- Cr(CO)<sub>6</sub> on a Si(100)-(2×1) slab whose dimer atoms each carry one H, molecular adsorbate, areal density 0.85 nm⁻²: ωB97M-V//r2SCAN+rVV10 (remark: not checked against measurements) adsorption energy (negative if bound) -0.49 eV
- MoF<sub>6</sub> adsorbate on the unpassivated Ta-terminated θ-TaN(0001) surface, molecular adsorbate, areal density 1.12 nm⁻²: vdW-DF2 (remark: the same calculation in r2SCAN+rVV10 missed its lab check; partly dissociated, with a bond stretched by over 18%; the surface is metastable, as it has a lower form; at best metastable, as a reacted form is lower in r2SCAN+rVV10) adsorption energy (negative if bound) -3.71 eV
- CF2O adsorbed on Ir(111): optB88-vdW//rev-vdW-DF2 (remark: the same calculation in rev-vdW-DF2 missed its lab check) adsorption energy (negative if bound) -0.49 eV, formation energy (against H2O(g), CH4(g), HF(g) and H2(g)) 2.19 eV
- F<sub>2</sub> adsorption complex on Si<sub>0.5</sub>Ge<sub>0.5</sub>(100)-(2x1) at an chlorine coverage of one atom per dimer atom, molecular adsorbate, areal density 0.82 nm⁻²: ωB97M-V//r2SCAN+rVV10 (remark: not checked against measurements; one random arrangement of the alloy; at best metastable, as a reacted form is lower in r2SCAN+rVV10) adsorption energy (negative if bound) -0.04 eV
- H2S adsorbed on AlN(0001), with NH2 on three in four of the top Al atoms and NH3 on the rest, coverage 1.00 per nm², intact: rev-vdW-DF2//r2SCAN+rVV10 (remark: not checked against measurements; the slab has an unscreened polarization field) adsorption energy (negative if bound) -0.24 eV
- O2 adsorbed on Rh(111) precovered with 3.0 CH2CHCH2 per nm², 1.01 nm² cell: RPBE//rev-vdW-DF2 (remark: the same calculation in rev-vdW-DF2 missed its lab check on clean surfaces) adsorption energy (negative if bound) -0.83 eV
- (CH3)2NNH2 adsorbed on the W(110) surface: optB88-vdW//rev-vdW-DF2 (remark: the same calculation in rev-vdW-DF2 missed its lab check) adsorption energy (negative if bound) -1.88 eV, formation energy (against CH4(g), NH3(g) and H2(g)) 1.50 eV
- adsorbed SiH<sub>3</sub>N(CH<sub>3</sub>)<sub>2</sub> on NiSi(111) (mixed Ni/Si termination, 2.6 Si/nm² preadsorbed), 1.16 nm² surface supercell: RPBE//rev-vdW-DF2 (remark: the same calculation in rev-vdW-DF2 missed its lab check on clean surfaces) adsorption energy (negative if bound) 0.10 eV
- ZrCl<sub>4</sub> on fluorinated anatase TiO<sub>2</sub>(101) (5.2 terminal and 5.2 bridging F per nm²), molecular adsorbate, areal density 0.86 nm⁻²: HSE06-D3//r2SCAN+rVV10 (remark: not checked against measurements) adsorption energy (negative if bound) -0.70 eV
- TiI4 on fluorinated α-Al2O3(0001) with 15.3 bridging F/nm², non-dissociative adsorption, θ = 0.73 nm⁻²: RPBE-D3//r2SCAN+rVV10 (remark: not checked against measurements) adsorption energy (negative if bound) -0.52 eV
- Mo(NMe2)4 adsorbed on diamond(100)-(2×1), with one H on each dimer atom, coverage 0.99 per nm², intact: rev-vdW-DF2//r2SCAN+rVV10 (remark: not checked against measurements) adsorption energy (negative if bound) -0.53 eV
- hexafluorobutadiene adsorbed on bare monoclinic HfO2(-111), molecular adsorbate, areal density 0.76 nm⁻²: HSE06-D3//r2SCAN+rVV10 (remark: not checked against measurements; at best metastable, as a reacted form is lower in r2SCAN+rVV10) adsorption energy (negative if bound) -1.85 eV